Simulation summary

## hydroxylated monoclinic HfO2(-111), with 2.3 terminal OH and 2.3 bridging OH per nm², reaction O-H* + Ge2H6 → O-GeH3* + GeH4 (first ligand exchange; GeH3 = germyl), 1.31 nm² cell
r2SCAN+rVV10 results
remark: not checked against measurements
adsorption energy before reaction (negative if bound): -0.74 eV
reaction energy (from the separated reactants to the separated products): -0.10 eV
reaction energy (from the separated reactants to the adsorbed products, before desorption): -0.51 eV
desorption energy of the gaseous product: 0.41 eV

## 4H-SiC, Sc–Mg complex (ScSi–MgSi), 4H polytype, charge +1, spin 2, on the hexagonal site of Si and the quasi-cubic site of Si, about Cs symmetry, nucleus: Mg with 4 C at 2.09 to 2.15 Å, part of the defect, 5.08 Å from the atom with the most spin
HSE06 results
remark: the ground state is unsure; the isotropic part lacks core polarization
isotropic ²⁵Mg hyperfine coupling a: 7.60 MHz
axial ²⁵Mg hyperfine coupling b (A∥ = a + 2b): 0.28 MHz

## Rh_Si defect in the topmost plane of the Si-terminated (021) surface of ZrSi$_2$, axes c < a < b
RPBE on rescaled rev-vdW-DF2 geometries results
remark: the same calculation in rev-vdW-DF2 missed its lab check on pure metals
substitution energy (Rh taken from solid Rh, Si returned to solid Si): 0.34 eV
segregation energy (from the like site 5.6 Å deep, negative if this site is favored): -0.55 eV

## Ni adatom on the S side of free-standing monolayer Janus 2H-MoSSe
HSE06 results
remark: not checked against measurements
binding energy of the free neutral atom to the sheet (positive if bound): 1.95 eV

## solid Mn2(C8H6)(CO)6 (C8H6 has SMILES C1=CC2=CC=CC2=C1), molecular crystal, space group P$\bar{1}$, Z = 1 in the primitive cell
rev-vdW-DF2 results
remark: this method missed its lab check on differences between like compounds; probably too high, as the crystal has no thermal expansion or disorder
sublimation entropy at 298 K and 1 bar: 242 J/(mol K)

## decomposition of WOCl$_4$* to WCl$_4$* + O* over silicon-terminated tetragonal WSi$_2$(112) with preadsorbed chlorine (6.4 atoms/nm²), simulation cell of 1.24 nm² in the surface plane
RPBE//rev-vdW-DF2 results
remark: the layer has a lower arrangement that the search missed; the saddle has no imaginary mode on a rigid slab; the surface itself rearranges; the layer rearranges into a higher form than its reference, and a lower one may exist; may include a further rebuilding of the surface; DFT didn't follow the whole path; the saddle is mainly another motion than the bond's breaking
energy of the transition state relative to the gas-phase reactant: 3.45 eV

## trigonal YOF, Pb-for-Y substitution (PbY)
DD-RSH-CAM results
remark: a further charge may be stable; this method missed its lab check
highest stable charge: 1 e
lowest stable charge: -1 e

## amorphous Ga-Zn oxide (Ga:Zn = 2:1), Ga atom (bonded to 4 O and 1 H; to 5 O without the defect; 1.83 Å from the defect) at an O vacancy holding one H (charge +1; as H on metal; the missing O was bonded to 3 Ga; nearest metals Ga at 1.8 Å, Ga at 1.9 Å, Ga at 2.9 Å, Ga at 3.5 Å and Zn at 3.5 Å)
HSE06 on r2SCAN geometries results
remark: such values missed their lab check; a learned potential made the glass
quadrupole coupling C_Q of ⁷¹Ga: 31.6 MHz

## added sulfur atom in amorphous Ti$_{35}$Si$_{22}$N$_{43}$, averaged over cells, tunneling neglected
RPBE + harmonic transition-state theory on rescaled r2SCAN geometries and vibrations results
remark: not checked against measurements; a site's energy may be too low, if the glass itself settled; a most stable site has a host atom moved to another place, and a lower one may have been missed; mostly host atoms move at a saddle, so the prefactor is poor; the glass itself settled at a site, which makes this unsure; the glass itself settled at a saddle, which makes this unsure; for H in metallic glasses such barriers are mostly above the measured ones; a learned potential made the glass; may be off by several orders of magnitude
log10 of the diffusivity in m²/s (25 °C): -61.3
log10 of the diffusivity in m²/s (100 °C): -50.4
log10 of the diffusivity in m²/s (400 °C): -31.1

## Re (space group P63/mmc), O migration by the interstitial mechanism
PBEsol on rescaled r2SCAN geometries results
remark: the same calculation in r2SCAN missed its lab check on diffusivities; reaching this path from the most stable site may cost more
migration barrier for diffusion in three dimensions (without zero-point energy): 1.51 eV
migration barrier for diffusion in three dimensions (with zero-point energy from r2SCAN): 1.46 eV

## reaction Ni(CO)4* → Ni(CO)3* + CO* on Ni-terminated δ-Ni2Si(100) (axes b < a < c) precovered with 7.6 H per nm², simulation cell of 1.05 nm² in the surface plane
RPBE//rev-vdW-DF2 results
remark: the barrier may be too high, as the path starts above the reactants' lowest state; the layer rearranges into a higher form than its reference, and a lower one may exist
energy of the transition state relative to the gas-phase reactant: -0.14 eV

## diffusion of the pair of substitutional P and a vacancy on Si sites along the (131) twin boundary in C54 TiSi2, axes ordered a < b < c
r2SCAN results
remark: not checked against measurements
segregation energy from the same defect in bulk TiSi2 (negative if bound): -1.41 eV

## bare Mo(110) surface, band of the up-and-down vibration of H bonded to three Mo (mixed with the in-plane vibration of H bonded to three Mo; one mode per cell) at the reacting site after the step C5H5* → C5H4* + H* (earlier: Cp is adsorbed alone), lateral cell size 1.1 nm²
PBEsol results
remark: such values missed their lab check in r2SCAN+rVV10; the product may have lower forms
harmonic wavenumber: 1195 cm-1

## amorphous In-Ga oxide (In:Ga = 2:1), defect-free, quenched sample 5
LAK ΔSCF on r2SCAN geometries results
remark: such values missed their lab check; a learned potential made the glass
change in the mean binding-energy difference O 1s less In 3d (relative to crystalline In2O3): 0.00 eV
change in the mean binding-energy difference O 1s less Ga 2p (relative to crystalline β-Ga2O3): -0.41 eV

## Si-Si bond-breaking attack of HF$_2$⁻(aq) on the SiH(SiH$_3$)$_2$-SiH$_3$ cluster model of silicon, etchant 1 mol dm⁻³, 1 additional explicit solvent water, associative mechanism
ωB97M-V/C-PCM//B3LYP-D4 results
remark: this method missed its lab check; with so few waters the separated reactants lie too high, so the etchant seems too reactive
Gibbs energy of the reactant complex relative to the separated reactants (25 °C): 37.2 kJ/mol
Gibbs energy of the first transition state relative to the separated reactants (Si-F forms, 25 °C): 66.9 kJ/mol
Gibbs energy of the first intermediate relative to the separated reactants (adduct, 25 °C): 62.1 kJ/mol
Gibbs energy of the second intermediate relative to the separated reactants (with the bond broken and a new group on the center, 25 °C): 102.6 kJ/mol
Gibbs energy of the product complex relative to the separated reactants (25 °C): -51.5 kJ/mol

## wurtzite GaN with Sr on 4.17% of the cation sites and Ge on 4.17% of the cation sites, stress-free, one quasi-random Ga44Sr2Ge2N48 cell
HSE06 results
remark: not checked against measurements
static permittivity perpendicular to c (at fixed strain): 9.60
static permittivity along c (at fixed strain): 10.68

## Co$_2$Si (space group Pnma, No. 62), random substitution of silicon by cobalt, starting from ferromagnetic order, with defects on 19% of silicon positions, or 6.2 out of 100 sites in the crystal
PBEsol results
density: 8.16 g/cm³
volume change from the perfect crystal with as many sites (uncertain by 0.5 points or more): 0.6 %

## SiH$_2$I$_2$ adsorbed on the mixed cobalt/silicon-terminated (100) face of CoSi already covered with 3.4 CH$_2$CHCH$_2$ species per square nanometer, simulation cell of 1.17 nm² in the surface plane
RPBE//rev-vdW-DF2 results
remark: the same calculation in rev-vdW-DF2 missed its lab check on clean surfaces; the layer rearranges into a higher form than its reference, and a lower one may exist; it may split as it lands; an adsorbate has partly split; an adsorbed state may be short-lived
change in adsorption energy from the clean surface (positive if weaker): 1.88 eV

## elementary step C$_2$H$_5$* → CH$_3$* + CH$_2$* on CoSi$_2$(110) with mixed Co/Si termination
rev-vdW-DF2 results
remark: not checked against measurements
reaction energy (each species adsorbed separately): -0.23 eV

## F/Pd(111) with 15.3 F atoms nm⁻² adsorbed on the originally clean surface, lateral cell area of 0.79 nm²
r2SCAN+rVV10 results
remark: a rebuilt layer, which a real surface needn't reach; its electronic state is in doubt; r2SCAN+rVV10's magnetism here may be an artefact
mean Bader charge before the modification (lifted surface Pd bonded to 4 F of the added atoms): -0.04 e
mean Bader charge after the modification (lifted surface Pd bonded to 4 F of the added atoms): 1.18 e
mean length of the intact back bonds to Pd before the modification (lifted surface Pd bonded to 4 F of the added atoms): 2.751 Å
mean length of the intact back bonds to Pd after the modification (lifted surface Pd bonded to 4 F of the added atoms): 3.119 Å

## Si, substitutional Se impurity (SeSi), charge state q = 0
PBEsol (partly with r2SCAN force constants) + T-matrix results
remark: not checked against measurements; rough, as its electronic state depends on the k-points; the force constants are rough; sensitive to a small gap between the defect's levels
lowest resonant phonon-scattering frequency (sharp or broad, from the scattering phase shifts): 2.7 THz

## tetragonal rutile SnO$_2$, interstitial Mg (Mg$_\text{i}$), charge state +2
r2SCAN results
on-site force constant of Mg (softest direction): 5.4 eV/Å²
on-site force constant of Mg (intermediate direction): 13.1 eV/Å²
on-site force constant of Mg (stiffest direction): 31.9 eV/Å²

## ferroelectric Pca2_1 ZrO$_2$(111) film sandwiched between Ru(0001) electrodes under short-circuit conditions, 6 cation planes thick, hcp Ru strained to fit the film, abrupt single-domain model, polarization counted from cubic fluorite, with 1/2 O removed and 1/2 F added for each outermost cation at its top interface, polarized away from the top interface
LDA on r2SCAN+rVV10 geometries results
remark: not checked against measurements
out-of-plane electric field in the film (negative if it opposes the polarization): 2.8 MV/cm

## amorphous In-Ga-Zn-O (In:Ga:Zn = 2:3:1), O atom (of a hydroxyl; neighbours In at 2.14 Å (which has 5 O), In at 2.37 Å (6 O), In at 2.43 Å (5 O); H at 0.986 Å; 0.99 Å from the defect) at interstitial H (charge +1; as a hydroxyl; nearest metals In at 2.5 Å, In at 2.6 Å, In at 2.8 Å, In at 2.9 Å and Ga at 3.1 Å)
r2SCAN results
remark: such values missed their lab check; a learned potential made the glass
quadrupole coupling C_Q of ¹⁷O: -4.82 MHz
field-gradient asymmetry η: 0.43